Simulation summary

| Formula | System | Method | Remark | Result |
|---|---|---|---|---|
| layered hexagonal (held flat) AlN with Si on 6.25% of the cation sites and compensating vacancies on 2.08% of the cation sites | stress-free, one quasi-random Al44Si3N48 cell | HSE06 on r2SCAN+rVV10 geometries | not checked against measurements | highest filled level relative to the wurtzite phase's (aligned at the anions) -0.25 eV; lowest empty level relative to the wurtzite phase's (aligned at the anions) 0.26 eV |
| Mo(CH3C(CH2)(CH3)N) adsorbed on Mo/N-terminated β-Mo2N(001) | - | optB88-vdW//rev-vdW-DF2 | the same calculation in rev-vdW-DF2 missed its lab check | formation energy (against Mo(s), CH4(g), NH3(g) and H2(g)) 3.40 eV |
| clean Au(111) | ordered monolayer of the carboxylic acid C5H10O2 (R-COOH → RCOO* + ½ H2, R = butyl), 4.58 molecules/nm², 1 per cell | r2SCAN+rVV10 on rev-vdW-DF2 geometries | not checked against measurements; without the herringbone reconstruction | reaction energy per molecule (from the uncoated surface and the gas, negative if favourable) -0.06 eV; work function of the uncoated surface 5.25 eV |
| SiOCH, modeled as methylated amorphous SiO$_2$ with 2.8 Si-CH$_3$ and 1.4 OH per nm² | reaction O-H* + Mo(NtBu)2(NMe2)2 → O-Mo(NtBu)(NHtBu)(NMe2)2* (Mo(NtBu)2(NMe2)2 = bis(tert-butylimido)bis(dimethylamido)molybdenum), 1.45 nm² surface unit cell | ωB97M-V//r2SCAN+rVV10 | r2SCAN+rVV10 missed its lab check on barriers; one patch of a glass that a learned potential made; the slab may have a lower form | activation barrier (from the adsorbed state) 0.49 eV; transition-state energy (relative to the separated reactants) -0.62 eV |
| tetragonal perovskite PbTiO$_3$ | Nb$_\text{Ti}$, μ$_i$ = μ$_i$(pure element) for every species | r2SCAN with HSE06 band edges | not checked against measurements | formation energy with Fermi level in mid gap 0.70 eV; most stable charge with Fermi level in mid gap 1 e |
| Si(111), with one H on each top Si atom | etch step (*Si)SiCl3 + H2O(g) → *SiH + SiCl3(OH)(g) (H2O breaking the last Si-Si back bond), 1.15 nm² cell | HSE06-D3(BJ)//r2SCAN+rVV10 | not checked against measurements | adsorption energy before reaction (negative if bound) -0.19 eV; reaction energy (from the separated reactants to the separated products) -0.29 eV; reaction energy (from the separated reactants to the adsorbed products, before desorption) -0.69 eV; desorption energy of the gaseous product 0.40 eV |
| Y–Si co-doped polar o-phase ZrO$_2$ (Pca2_1) with Y on 6.25% and Si on 3.12% of cation sites, compensated by vacancies on 1.56% of O sites | mechanically free, single Zr$_{29}$Y$_2$SiO$_{63}$ SQS, monodomain, long axis as 1, polarization as 3, sign of P taken from the fluorite reference | HSE06 | not checked against measurements | elastic constant C44 73 GPa; elastic constant C55 61 GPa; elastic constant C66 99 GPa |
| amorphous mixed oxide of indium, gallium and zinc in the atomic proportions 2:1:2 | O atom (neighbours In at 2.02 Å (which has 4 O), In at 2.08 Å (6 O), Zn at 2.14 Å (5 O)), sample 2, generated by quenching, no defect introduced, smeared by 1 eV, energy axis anchored to the peak position measured for ZnO | r2SCAN with a full core hole | not checked against measurements; a learned potential made the glass | peak cross-section of the O K-edge absorption (1st of 4 peaks) 0.72 Mb; peak cross-section of the O K-edge absorption (2nd of 4 peaks) 0.66 Mb; peak cross-section of the O K-edge absorption (3rd of 4 peaks) 0.63 Mb; peak cross-section of the O K-edge absorption (4th of 4 peaks) 0.71 Mb |
| a free-standing (0001) film of 2 cation layers cut from wurtzite (P63mc) ZnO | 2×2 cell, with 2 × (OH⁻ added on the positive face and H⁺ added on the negative face) per 36 Å² cell | PBEsol on r2SCAN+rVV10 geometries | not checked against measurements | surface energy (mean of both faces, relative to the crystal and free H2O at 0 K) 0.44 J/m²; energy relative to the bulk wurtzite (P63mc) phase and free H2O at 0 K 246.1 meV per cation |
| clean Al(111) | surface Al atom (bonded to 8 Al, and to O of the adsorbate; 0.1 Å above the adsorbate-free surface's top heavy atom; one of 2 alike) beside reacted MoO2Cl2 (split into ClMo (on Al), 2 × O (on Al) and Cl (on Al)), adsorbate coverage of 0.91 per nm² | r2SCAN+rVV10 | other products may be lower | shortest bond length Al-Al 2.80 Å; longest bond length Al-Al 2.88 Å; bond length Al-O (to the adsorbate) 1.88 Å |
| bare TiN(100) | (2,4-dimethylpentadienyl)(ethylcyclopentadienyl)ruthenium adsorbed on a full inhibitor layer of bis(dimethylamino)dimethylsilane (bound by SiMe2(NMe2)2 → SiC4H12N* + C2H6N*; 1.1 per nm²), 1.78 nm² cell | transition-state theory on r2SCAN+rVV10 | not checked against measurements; its electronic state is in doubt; with estimated vibrations | Arrhenius activation energy of molecular desorption (250 °C) 0.63 eV; log10 of the prefactor of molecular desorption in s⁻¹ (250 °C) 18.9; log10 of the rate constant of molecular desorption in s⁻¹ (150 °C) 11.4; log10 of the rate constant of molecular desorption in s⁻¹ (250 °C) 12.8 |
| amorphous In-Ga-Zn oxide (In:Ga:Zn = 2:1:1) | O atom (neighbours Zn at 1.86 Å (which has 4 O), In at 2.09 Å (5 O), In at 2.11 Å (6 O); 3.68 Å from the defect) at interstitial H (charge -1; as H on metal; nearest metals In at 1.8 Å, Ga at 2.4 Å, In at 2.6 Å, In at 3.2 Å and Zn at 3.4 Å) | LAK ΔSCF on r2SCAN geometries | not checked against measurements; a learned potential made the glass; usually not the lowest form at this charge; includes a lasting rearrangement of the glass; without the cell's charged background, about 0.2 eV higher per unit of positive charge | core-level O 1s binding-energy shift (relative to its element's mean in the defect-free film) -0.54 eV |
| GaN (P63mc) with Zn on 2.08% of the Ga sites (9.2×10²⁰ cm⁻³) | periodic array of neutral dopants, at the undoped r2SCAN lattice | r²SCAN | the same calculation in HSE06 missed its lab check | change from spin-orbit coupling in the optical effective mass (undoped host with as many holes in rigid bands) 0.0 % |
| oxygen vacancy near the a-HfO$_2$/a-In$_3$GaZn$_2$O$_8$ interface | 0.5 Å into the amorphous In3GaZn2O8 from interface 1, total charge 0, reaction: the O vacancy + H2 → 2 H on its cations | r²SCAN | one path at one site in one model; not checked against measurements | forward barrier 1.01 eV; reverse barrier 0.96 eV; reaction energy (final less initial state) 0.05 eV |
| wet-etch step in which HCl in water breaks the Si-O bond of the SiO$_2$ cluster model Si(OSiH$_3$)$_2$(OH)-OSiH$_3$ | 3 more waters included explicitly, 1 mol dm⁻³ etchant with its components already associated, proceeds directly with no adduct | r2SCAN-D4/SMD//B3LYP-D4 | this method missed its lab check | Gibbs energy barrier at 25 °C (largest rise from the reactants or any minimum reached first) 96.5 kJ/mol; log10 of the Eyring rate per bond in s⁻¹ (25 °C, 1 mol/L of preassociated etchant) -4.1 |
| HfO$_2$ (polar orthorhombic Pca2₁) doped with Ca on 3.12% of the cation sublattice and charge-balanced by vacancies on 1.56% of O sites | biaxially strained (+1%) (001) film, one Hf$_{31}$CaO$_{63}$ special quasi-random supercell, monodomain state, direction 1 the long axis and direction 3 the polar axis, with P measured from fluorite | LDA | not checked against measurements | piezoelectric constant d33,f of a clamped film (along its normal) -4.29 pm/V |